First-principles data

With RPBE//rev-vdW-DF2, we obtain for the reaction RuCp2* → Ru(cyclo[CCHCHCHCH])(Cp)* + H* on Ru(0001) precovered with 3.8 CO per nm² (1.59 nm² cell) (remark: any barrier to entering the layer is left out) an energy of the transition state relative to the gas-phase reactant of 0.72 eV.
Calculations on the band of the rock of SH2 bonded to Zn (mixed with the wag of SH2 bonded to Zn; 3 modes per cell) at the reacting site before the step S-H* + MoO2Cl2 → S-MoO2Cl* + HCl on zinc-blende ZnS(110) slab bearing two intact H<sub>2</sub>S, one SH and one H for every three surface Zn atoms (1.2 nm² cell) with rev-vdW-DF2 yield a harmonic wavenumber (intensity-weighted mean) of 595 cm-1.